First-principles data

When Ti_i in zinc-blende gallium arsenide (charge +2, spin 1, about C3v symmetry, nucleus: As with 4 Ga at 2.48 to 2.52 Å and 1 Ti at 2.87 Å, 2.87 Å from the atom with the most spin, mean of 3 alike) is calculated with DD-PBE0 on HSE06 geometries, the quadrupole coupling constant e²qQ/h of ⁷⁵As is -25.9 MHz and the Voronoi atomic spin population ρ is 0.062 electrons.
When the (Mn_Ga–As_N) defect complex in hexagonal gallium nitride (charge -1, spin 5/2, about C3v symmetry, nucleus: As with 3 Ga at 2.25 Å and 1 Mn at 2.35 Å, part of the defect, 2.35 Å from the atom with the most spin) is calculated with PBEsol on HSE06 geometries, the quadrupole coupling constant e²qQ/h of ⁷⁵As is -32.1 MHz and the Voronoi atomic spin population ρ is 0.078 electrons.